DFT results

| Compound | Symmetry | Functional | Remark | Electron effective mass [m_e] |
|---|---|---|---|---|
| Sr2Ba2P2O | I4/mmm | r2SCAN meta-GGA | - | 0.27 |
| K2AcLaSe4 | P2/m | r2SCAN meta-GGA | doubtful | 0.64 |